Calculated properties

Crystal  Space group  Case  Functional  Result
intermetallic NiCoIn  P63/mmc, no. 194  pressurized to 12 GPa  DFT-PBE  density of states within about 0.2 eV of the Fermi level 1.089 states/eV per atom; spin polarisation near the Fermi level -33.43 %
intermetallic CoCu2  I4/mmm, no. 139  [001], [100] shear strain component = +3.6%  DFT-PBEsol  density of states within about 0.2 eV of the Fermi level 0.825 states/eV per atom; mean Fermi velocity 3.523 10⁵ m/s; spin polarisation near the Fermi level -61.79 %; largest spin moment on one atom 1.572 μB; energy relative to the unstrained cell 4.761 meV/atom; shear stress 3.784 GPa